{"compound": "orthorhombic thallous thiocyanate (TlSCN)", "space_group": "Pbcm, #57", "method": "r²SCAN+rVV10", "net magnetic moment μ [μ_B/atom]": 0.0}
{"compound": "Na2MgSnTe4", "space_group": "Pc", "method": "r²SCAN+rVV10", "net magnetic moment μ [μ_B/atom]": 0.0}
{"compound": "trigonal SrAuSiH", "space_group": "P3m1, #156", "method": "r²SCAN", "net magnetic moment μ [μ_B/atom]": 0.0}
{"compound": "dilithium tungstate(IV)", "method": "r²SCAN", "net magnetic moment μ [μ_B/atom]": 0.0}